DFT results

compound; space group; system; observed; functional; remark; result
K₂BaThS₄; P2/m; neutral Krᵢ center, 32-atom cell, from the pure elements; -; r²SCAN; -; ΔE_f 1.96 eV
RbKAg₂Te₂ (11-20) surface; P-3m1; 7.1 Å film; -; GGA-PBEsol; -; EA 2.95 eV
Cs₂PdBi₂ (010) surface; Cmcm; 22.7 Å film; -; HSE; -; ionization potential 2.61 eV
antifluorite Mg₂Si; -; Nb(Mg) center, 3.85% Nb; -; GGA-PBEsol; doubtful: the moment doesn't fit the electron count, so bands are partly filled on this k-mesh; "total spin magnetic moment of the cell 1.525 μB; largest local spin magnetic moment μ_spin 0.620 μB"
Ni₄In₂SnBi₅; P-42m; -; -; GGA-PBEsol; -; "DOS near E_F (about ±0.4 eV) 0.548 states/eV per atom; highest phonon frequency at q = 0 for the cell used in the calculation 145.7 cm^-1; ΔH_mix relative to Ni₂InSn₃ (P42/mcm) and Ni₂InBi₃ (P42/mcm) 19.31 meV/atom"
Sr₂Ni₃; Cmce; -; -; r²SCAN; -; DOS near E_F (about ±0.4 eV) 0.774 states/eV per atom
D019 Fe3Sn; P63/mmc; -; ordered moment = 2.27 μB (D0_19, for Fe, 77 K); GGA-PBEsol; -; "DOS near E_F (about ±0.4 eV) 0.763 states/eV per atom; spin polarization ratio near the Fermi energy -24.50 %; largest local spin magnetic moment μ_spin 2.239 μB"
Mg₆Pt₂Ag (10-11) surface; P-3m1; 7.2 Å film; -; GGA-PBEsol; -; DOS near E_F (about ±0.2 eV) 0.423 states/eV per atom
Ag₃PSe₄ (100) surface; Pmn2₁; 11.8 Å film; -; HSE12; -; EA 3.80 eV
TiW₇; P-4m2; Ag(Ti) center, 1 in 4; -; HSE; -; DOS near E_F (about ±0.4 eV) 0.499 states/eV per atom
Hf₆Al₂N; Fm-3m; neutral Hᵢ center, 36-atom cell; -; r²SCAN; -; DOS near E_F (about ±0.4 eV) 0.676 states/eV per atom
Sr₂Ca₂Zn₃; R-3m; -; -; PET-OMat-S (machine-learned potential); -; "G_VRH 10.48 GPa; polycrystalline Young's modulus (Hill) 26.86 GPa; C11 36.57 GPa; C12 17.14 GPa; C13 14.56 GPa; C33 24.03 GPa"